Simulation summary

Calculations on Ba3PbSn2O9 in P-3m1 with optB88-vdW yield a calculated gap between filled and empty levels of 0.000 eV.
Calculations on a neutral v_La center (12-fold site) in La2Pd5Si2 in P4/mmm (36-atom cell, μi = μi(pure element)) with DFT-HSE06 (remark: doubtful: it includes the strain energy of another functional's geometry) yield a defect formation energy of 4.35 eV.
Calculations on Ca8Pd3Au3Zn2 in Fmm2 with r2SCAN+rVV10 yield a density of states within about 0.4 eV of the Fermi level of 0.469 states/eV per atom and an energy of mixing from Ca4Au3Zn and Ca4Pd3Zn in the Pmm2 structure of -10.33 meV/atom.
Calculations on a (100) thin film of YAu (approx. thickness 11 Å, Co instead of the outermost Au) with BEEF-vdW yield a work function of 3.28 eV.